Calculated properties

Task: estimate the r2SCAN+rVV10 result for an O atom (in HO2; bonded to O, and to C of the surface) of reacted O2 (turned into HO2 (with H from the slab, on C)) on 4H-SiC(000-1), with one H on each top C atom (coverage 1.02 per nm²) (remark: other products may be lower).
Answer: O–O bond length 1.51 angstrom, length of the O-C bond to the substrate 1.43 angstrom and height along the surface normal, measured from the adsorbate-free slab's topmost heavy atom 1.4 angstrom

Q: What does HSE06 at r2SCAN's lattice give for the Y–O complex (Y_La–Oᵢ) in A-La₂O₃ (defect charge 0, O site with CN = 6, C1 point symmetry)?
A: The O–O bond length at the defect is 1.433 angstrom.

Q: What does r2SCAN+rVV10 give for an O atom (bonded to O and 2 Hf of the surface) of adsorbed atomic O on hydroxylated monoclinic HfO2(-111), with 2.3 terminal OH, 2.3 bridging OH and 2.3 H2O per nm² (coverage 0.76 per nm²)?
A: The O–O bond length to the surface is 1.48 angstrom, the shortest O–Hf bond length to the surface is 2.12 angstrom, the largest O(adsorbate)–Hf(surface) bond distance is 2.42 angstrom and the height along the surface normal, measured from the adsorbate-free slab's topmost heavy atom is -0.7 angstrom.